DFT results

Within r2SCAN+rVV10//rev-vdW-DF2, the elementary step Ru(CH2CHCH2)2* + O* → Ru(CH2CHCH2)(CH2CCH2)* + OH* on Ru(0001) (remark: the same calculation in rev-vdW-DF2 missed its lab check; the barrier may be far too high, as the path may not begin at the reactant's lowest pose) is found to have an energy barrier measured from the isolated adsorbed reactants of 2.13 eV.
Tetrakis(dimethylamido)hafnium adsorbed on a full inhibitor layer of bis(dimethylamino)dimethylsilane (bound by SiMe2(NMe2)2 + H* → SiC4H12N* + C2H7N; 0.7 per nm²) on methylated amorphous SiO2 with 2.8 Si-CH3/nm² and 1.4 OH/nm² (model of SiOCH) (supercell area of 1.45 nm²) was studied in transition-state theory on HSE06-D3(BJ)//r2SCAN+rVV10 (remark: not checked against measurements; one patch of a glass that a learned potential made; the slab may have a lower form; with estimated vibrations), where its Arrhenius parameter E_a of molecular desorption at 250 °C equals 0.82 eV, its log10 of the rate coefficient for molecular desorption in s⁻¹ at 150 °C equals 9.2, its log10 of the rate coefficient for molecular desorption in s⁻¹ at 250 °C equals 11.2 and its log10 of the rate coefficient for molecular desorption in s⁻¹ at 350 °C equals 12.4.
A Zn atom (bonded to 4 O at 1.95 to 2.11 Å) in indium zinc oxide (amorphous, 1 In per 2 Zn) (undefected host, quenched structure no. 1) was studied in LAK on r2SCAN geometries (remark: such values missed their lab check; a learned potential made the glass), where its ⁶⁷Zn NQCC (C_Q) equals 22.3 MHz.
Within DFT-r2SCAN, an In atom (bonded to 4 O; 3.29 Å from the defect) at an O vacancy (charge +2; the missing O was bonded to 3 In and 1 Zn; nearest metals In at 2.2 Å, In at 2.4 Å, In at 2.8 Å, In at 3.3 Å and Zn at 3.5 Å) in low-density a-InGaZnO4 model with ρ = 5.53 g·cm⁻³ (remark: not checked against measurements; a learned potential made the glass; includes a lasting rearrangement of the glass; without the cell's charged background, about 0.2 eV higher per unit of positive charge; with the core hole its sign may differ) is found to have an In 1s XPS binding energy shift (initial-state approximation) referenced to the mean of all In sites in the defect-free film of -0.08 eV and an In 1s binding energy shift in the initial-state approximation, relative to the same atom without the defect of -0.05 eV.
Within optB88-vdW//r2SCAN+rVV10, the reaction O-H* + HfCp2Cl2 → O-Hf(C5H5)Cl2* + CpH (HfCp2Cl2 = dichlorobis(cyclopentadienyl)hafnium) at a full inhibitor layer of (dimethylamino)trimethylsilane (bound by SiMe3(NMe2) + H* → SiC3H9* + C2H7N; 2.5 per nm²) on amorphous HfO2 with 6.7 OH per 100 Å² of surface (supercell area of 1.19 nm²) (remark: not checked against measurements; from a constrained structure, not a true saddle; one patch of a glass that a learned potential made) is found to have a TS energy relative to separated reactants of 1.75 eV, an activation energy E_a referenced to the adsorbed state of 2.79 eV and an increase in TS energy caused by the inhibitor, relative to the uninhibited surface, each at its best site of 2.48 eV.
gaseous SiI(OMe) (name: iodo(methoxo)silicon) was studied in binary-encounter-Bethe (BEB) theory on Hartree-Fock orbitals with an ωB97M-V threshold (remark: not checked against measurements), where its peak electron-impact TICS equals 12.6 Å² and its incident electron energy at maximum ionization cross section equals 63 eV.
Within HSE06 on r2SCAN geometries, substitutional Pt on the Si site at the 90° Shockley partial dislocation in Si (space group Fd-3m, #227) (Burgers vector 1/6⟨112⟩, line along ⟨110⟩, glide plane (111), core structure: glide set, with the double-period reconstruction, one defect per 15.4 Å of line) (remark: the same calculation in r2SCAN missed its lab check) is found to have a defect–dislocation binding energy at E_F = E_V + 0.09 eV, positive for attraction of 0.94 eV and a defect–dislocation binding energy at E_F = E_V + 0.97 eV, positive for attraction of 1.31 eV.
The etch step *NbOF + *F → NbOF2(g) (the Nb is an adatom, and takes F from the terrace) on Nb(110) with 3.3 F per nm² on its terrace (1.23 nm² cell) was studied in RPBE//r2SCAN+rVV10 (remark: not checked against measurements; its electronic state is in doubt; the open-shell product is less sure; the product is barely a minimum), where its energy of the desorbed gaseous product relative to its adsorbed state equals 2.61 eV.
Co(CO)3(NO) adsorbed on the clean W(110) surface (coverage 0.88 × 10¹⁴ cm⁻², molecular state) was studied in r2SCAN+rVV10, where its shortest C-W bond length between adsorbate and surface equals 2.17 Å, its shortest Co-W bond length between adsorbate and surface equals 2.56 Å, its shortest N-W bond length between adsorbate and surface equals 2.02 Å, its shortest O-W bond length between adsorbate and surface equals 2.07 Å, its largest change in N-O bond length on adsorption equals 0.332 Å and its largest change in Co-N bond length on adsorption equals 0.242 Å.
an unsupported ultrathin film of rutile-phase GeO2 (P42/mnm) consisting of 6 cation planes parallel to (101) (2×1 surface unit cell, area 46 Å², H2O adsorbed on both sides, 1 on each) was studied in r2SCAN on r2SCAN+rVV10 geometries (remark: the same calculation in r2SCAN+rVV10 missed its lab check), where its surface energy γ (mean of both faces, relative to the crystal and free H2O at 0 K) equals 1.24 J/m^2 and its average adsorption energy E_ads per H2O molecule, referenced to the clean slab (negative if favourable) equals -1.609 eV.
the reaction Mo(C2H4)(CO)4⁺(g) → Mo(C2H4)(CO)3(g) + CO⁺(g) was studied in ωB97M-V//ωB97X-D3(BJ) (remark: not checked against measurements; far from the other functionals), where its ΔE_diss(0 K) equals 8.31 eV.
Within r2SCAN+rVV10, the reaction MoCl5 → MoCl4* + Cl* at a full inhibitor layer of butanethiol (bound by BuSH → C4H9S* + ½ H2; 6.1 per nm²), less one molecule per cell, on clean (111) facet of Cu (supercell area of 1.48 nm²) (remark: includes a rearrangement of the surface; the inhibitors move aside, over an unknown barrier) is found to have a QTAIM charge of the reacting Cu atom at the transition state of 0.13 e, a QTAIM charge of the reacting Mo atom at the transition state of 1.74 e and a QTAIM charge of the reacting Cl atom at the transition state of -0.59 e.
Si at the Σ11 [1-10] symmetric tilt grain boundary with (113) boundary plane in fcc Ir (substitutional (Ir replaced), solute loading 1.17 atoms per nm²) was studied in LAK + Landauer transport (remark: the same calculation in r2SCAN missed its lab check on pure metals' clean boundaries; may not be converged), where its added area-specific resistance vs. the undoped boundary equals 0.077 fΩ m², its ASR (area-specific resistance) equals 0.375 fΩ m², its mean reflection coefficient for electrons equals 42.9 % and its areal Landauer conductance equals 1.144 ×10¹⁵ S/m².
Within HSE06 on r2SCAN geometries, an O atom (bonded to 1 In, 1 Ga and 1 Zn at 1.83 to 2.07 Å) in a-InGaZnO (In:Ga:Zn = 2:2:1) (undefected host, quenched structure no. 7) (remark: such values missed their lab check; a learned potential made the glass) is found to have a ¹⁷O quadrupolar coupling constant C_Q of 4.49 MHz.
An O atom (bonded to 1 Ga and 2 Zn; 3.89 Å from the defect) at interstitial H (charge -1; as a hydroxyl; nearest metals Zn at 2.5 Å, Zn at 2.5 Å, Zn at 2.6 Å, Zn at 2.6 Å and Zn at 3.1 Å) in gallium zinc oxide (amorphous, 1 Ga per 5 Zn) was studied in DFT-r2SCAN (remark: not checked against measurements; a learned potential made the glass; metals trap two of the electrons, and in HSE06 such forms are almost never as stable as charge +1; includes a lasting rearrangement of the glass; without the cell's charged background, about 0.2 eV higher per unit of positive charge; with the core hole its sign may differ), where its O 1s XPS binding energy shift (initial-state approximation) referenced to the mean of all O sites in the defect-free film equals -0.33 eV and its O 1s binding energy shift in the initial-state approximation, relative to the same atom without the defect equals 0.17 eV.
Within LAK with a full core hole on r2SCAN geometries, an O atom (neighbours In at 2.07 Å (which has 5 O), In at 2.13 Å (5 O), In at 2.16 Å (6 O)) in a-InGaZnO (In:Ga:Zn = 4:2:3) (defect-free cell from quench 3, reconstructed into a lower-energy geometry, 1 eV spectral smearing, energy scale anchored to the experimental peak of ZnO) (remark: such values missed their lab check; a learned potential made the glass) is found to have an oxygen K-edge XAS onset (0.25 Mb cross-section threshold) of 531.05 eV, an O K-edge absorption centroid position in the 528–548 eV window of 538.17 eV, a position of the 1st of 3 absorption peaks at the O K edge of 532.6 eV, a position of the 2nd of 3 oxygen K-edge absorption peaks of 540.6 eV and an O K-edge XAS peak energy E_peak (3rd of 3) of 546.4 eV.